Simulation summary

compound & symmetry & case & functional & remark & result \\
\hline
ZnLa$_2$BaO$_5$ & I4/mcm & free carriers (electrons) & HSE06 + spin-orbit coupling & - & highest power factor normalised by the relaxation time at 300 K 4.4 ×10¹⁰ W/(m K² s); highest power factor normalised by the relaxation time at 600 K 11 ×10¹⁰ W/(m K² s); highest power factor normalised by the relaxation time at 900 K 18 ×10¹⁰ W/(m K² s) \\
Sn$_2$CaS$_3$ & I4/mmm & - & r²SCAN + spin-orbit coupling & The undoped crystal's own electrons and holes change the coefficient by 10 μV/K or more up to 10¹⁹ per cm³ at 600 K and up to 10¹⁹ at 900 K, and the second set's often at heavier doping and lower temperature too. Those values hang on the gap, and on giving electrons and holes the same relaxation time. r2SCAN usually makes a gap too narrow. HSE06 gives these bands a gap of 0.47 eV & thermopower of the undoped material at 300 K assuming DOS-proportional scattering 438 μV K⁻¹; thermopower of the undoped material at 600 K assuming DOS-proportional scattering 207 μV K⁻¹; thermopower of the undoped material at 900 K assuming DOS-proportional scattering 130 μV K⁻¹ \\
CuY$_3$GeS$_7$ & P6$_3$ & - & r2SCAN & - & RMS displacement per Cartesian direction of Y atoms at 0 K 4.1 pm; RMS displacement per Cartesian direction of Y atoms at 300 K 9.1 pm \\
SnBa$_2$OF$_6$ & Cc & - & r2SCAN & signs depend on the cell's orientation & r31 (electronic contribution) 0.13 pm/V; r62 (electronic contribution) -0.24 pm/V; r21 (electronic contribution) -0.24 pm/V; r23 (electronic contribution) 0.12 pm/V; r33 (electronic contribution) 0.03 pm/V; r51 (electronic contribution) -0.06 pm/V \\